DFT results

amorphous oxide with a metal composition of In:Ga:Zn = 3:2:1, O atom (bonded to 3 In and 1 Zn at 1.95 to 2.54 Å), defect-free, quenched sample 3 by LAK on r2SCAN geometries (remark: such values missed their lab check; a learned potential made the glass) => C_Q (e²qQ/h) of ¹⁷O 1.51 MHz
Ga-Zn-O in the amorphous phase (Ga:Zn at. ratio 2:1), O atom (bonded to 2 Ga and 1 Zn; 3.89 Å from the defect) at an O vacancy with one H 2.6 Å away (charge -1; as H on metal; the missing O was bonded to 3 Ga; the metals nearest to the vacant site are Ga at 1.4 Å, Ga at 1.6 Å, Ga at 2.2 Å, Ga at 3.4 Å and Zn at 3.4 Å) by r2SCAN meta-GGA (remark: such values missed their lab check; a learned potential made the glass; metals trap two of the electrons) => C_Q (e²qQ/h) of ¹⁷O 6.03 MHz, asymmetry parameter of the nuclear quadrupole interaction 0.22
In-Ga-O in the amorphous phase (In:Ga at. ratio 2:1), O atom (bonded to 2 In and 1 Ga; 2.57 Å from the defect) at interstitial H (charge +1; as a hydroxyl; nearest metals Ga at 2.4 Å, In at 2.6 Å, Ga at 2.9 Å, In at 2.9 Å and In at 3.1 Å) by HSE06 on r2SCAN geometries (remark: such values missed their lab check; a learned potential made the glass) => C_Q (e²qQ/h) of ¹⁷O 4.52 MHz
Ga-Zn-O in the amorphous phase (Ga:Zn at. ratio 5:1), O atom (bonded to 2 Ga and 1 Zn; 1.67 Å from the defect) at interstitial H (charge -1; as a hydroxyl; nearest metals Ga at 2.4 Å, Ga at 2.6 Å, Zn at 2.6 Å, Ga at 2.7 Å and Zn at 2.9 Å) by HSE06 on r2SCAN geometries (remark: such values missed their lab check; a learned potential made the glass; metals trap two of the electrons; includes a lasting rearrangement of the glass; the sign means little, as η is near 1) => C_Q (e²qQ/h) of ¹⁷O -3.87 MHz
amorphous In-Ga-Zn oxide (In:Ga:Zn = 1:4:1), O atom (bonded to 1 In and 2 Ga at 1.90 to 2.08 Å), defect-free, quenched sample 5 by r2SCAN with semicore states (remark: such values missed their lab check; a learned potential made the glass) => C_Q (e²qQ/h) of ¹⁷O 5.53 MHz
amorphous Ga2O3, O atom (bonded to 3 Ga; 3.35 Å from the defect) at interstitial H (charge -1; as a hydroxyl; nearest metals Ga at 2.4 Å, Ga at 2.5 Å, Ga at 2.7 Å, Ga at 3.3 Å and Ga at 3.3 Å) by HSE06 on r2SCAN geometries (remark: such values missed their lab check; a learned potential made the glass; metals trap two of the electrons; includes a lasting rearrangement of the glass; the sign means little, as η is near 1) => C_Q (e²qQ/h) of ¹⁷O -4.15 MHz
amorphous oxide with a metal composition of In:Ga:Zn = 5:1:6, O atom (bonded to 3 In and 1 Zn; 2.77 Å from the defect) at interstitial H (charge -1; as H on metal; nearest metals Zn at 1.6 Å, In at 2.0 Å, Zn at 2.4 Å, Zn at 2.6 Å and Zn at 3.2 Å) by LAK on r2SCAN geometries (remark: such values missed their lab check; a learned potential made the glass; usually not the lowest form at this charge; includes a lasting rearrangement of the glass) => C_Q (e²qQ/h) of ¹⁷O 2.73 MHz
In-Zn-O in the amorphous phase (In:Zn at. ratio 1:5), O atom (bonded to 4 Zn; 3.16 Å from the defect) at an O vacancy (charge +2; the missing O was bonded to 2 In and 2 Zn; nearest metals Zn at 2.3 Å, Zn at 2.4 Å, In at 2.4 Å, In at 2.7 Å and Zn at 2.9 Å) by r2SCAN meta-GGA (remark: such values missed their lab check; a learned potential made the glass) => C_Q (e²qQ/h) of ¹⁷O 2.99 MHz, asymmetry parameter of the nuclear quadrupole interaction 0.84
Ga-Zn-O in the amorphous phase (Ga:Zn at. ratio 1:2), O atom (bonded to 1 Ga and 2 Zn; to 1 Ga and 3 Zn without the defect; 1.57 Å from the defect) at an O vacancy holding two H (charge +2; as one H on metal and a hydroxyl; the missing O was bonded to 2 Ga and 1 Zn; nearest metals Ga at 1.9 Å, Ga at 1.9 Å, Ga at 2.9 Å, Zn at 3.0 Å and Zn at 3.3 Å) by HSE06 on r2SCAN geometries (remark: such values missed their lab check; a learned potential made the glass) => C_Q (e²qQ/h) of ¹⁷O 3.50 MHz
amorphous oxide with a metal composition of In:Ga:Zn = 3:1:1, O atom (bonded to 1 In and 2 Zn; 3.22 Å from the defect) at interstitial H (charge -1; as H on metal; nearest metals In at 1.9 Å, In at 1.9 Å, Ga at 3.2 Å, Ga at 3.3 Å and Ga at 3.3 Å) by LAK on r2SCAN geometries (remark: such values missed their lab check; a learned potential made the glass; usually not the lowest form at this charge) => C_Q (e²qQ/h) of ¹⁷O 4.62 MHz
In-Zn-O in the amorphous phase (In:Zn at. ratio 5:1), O atom (bonded to 4 In; 2.46 Å from the defect) at an O vacancy (charge +2; the missing O was bonded to 3 In; nearest metals In at 2.3 Å, In at 2.5 Å, In at 2.8 Å, In at 3.2 Å and In at 3.2 Å) by HSE06 on r2SCAN geometries (remark: such values missed their lab check; a learned potential made the glass) => C_Q (e²qQ/h) of ¹⁷O -2.96 MHz
amorphous In-Ga-Zn oxide (In:Ga:Zn = 1:3:6), O atom (bonded to 1 In, 1 Ga and 2 Zn; 3.14 Å from the defect) at an O vacancy (charge 0; the missing O was bonded to 3 In and 1 Zn; nearest metals In at 2.0 Å, Zn at 2.4 Å, In at 2.5 Å, In at 2.5 Å and In at 3.0 Å) by HSE06 on r2SCAN geometries (remark: such values missed their lab check; a learned potential made the glass; it may ionize in a larger cell) => C_Q (e²qQ/h) of ¹⁷O 1.98 MHz
In-Zn-O in the amorphous phase (In:Zn at. ratio 1:3), O atom (neighbours Zn at 1.94 Å (which has 4 O), Zn at 1.98 Å (4 O), In at 2.14 Å (5 O), In at 2.49 Å (6 O); 2.4 Å from the defect) at interstitial H (charge -1; as H on metal; nearest metals Zn at 1.7 Å, In at 1.9 Å, Zn at 2.2 Å, In at 2.5 Å and Zn at 2.9 Å) by LAK on r2SCAN geometries (remark: such values missed their lab check; a learned potential made the glass; usually not the lowest form at this charge) => C_Q (e²qQ/h) of ¹⁷O -1.62 MHz, asymmetry parameter of the nuclear quadrupole interaction 0.73
amorphous InGaZnO4, O atom (bonded to 1 In, 2 Ga and 1 Zn; to 1 In and 2 Ga without the defect; 3.10 Å from the defect) at an O vacancy with one H 2.3 Å away (charge -1; as H on metal; the missing O was bonded to 1 In and 2 Ga; the metals nearest to the vacant site are Ga at 1.5 Å, Zn at 1.6 Å, Zn at 2.3 Å, Ga at 2.5 Å and Ga at 3.0 Å) by LAK on r2SCAN geometries (remark: such values missed their lab check; a learned potential made the glass; metals trap two of the electrons, and in HSE06 such forms are almost never as stable as charge +1) => C_Q (e²qQ/h) of ¹⁷O 3.19 MHz
In-Zn-O in the amorphous phase (In:Zn at. ratio 1:2), O atom (bonded to 1 In and 3 Zn; 3.16 Å from the defect) at an O vacancy (charge +2; the missing O was bonded to 1 In and 3 Zn; nearest metals Zn at 1.8 Å, In at 2.5 Å, Zn at 2.5 Å, Zn at 2.6 Å and In at 3.3 Å) by r2SCAN meta-GGA (remark: such values missed their lab check; a learned potential made the glass; includes a lasting rearrangement of the glass) => C_Q (e²qQ/h) of ¹⁷O 2.41 MHz, asymmetry parameter of the nuclear quadrupole interaction 0.47
amorphous oxide with a metal composition of In:Ga:Zn = 1:1:2, O atom (bonded to 3 In; to 2 In and 1 Zn without the defect; 3.77 Å from the defect) at an O vacancy (charge +2; the missing O was bonded to 1 Ga and 2 Zn; nearest metals Zn at 2.4 Å, Zn at 2.5 Å, Ga at 3.0 Å, Zn at 3.1 Å and Ga at 3.3 Å) by r2SCAN meta-GGA (remark: such values missed their lab check; a learned potential made the glass) => C_Q (e²qQ/h) of ¹⁷O 4.44 MHz, asymmetry parameter of the nuclear quadrupole interaction 0.55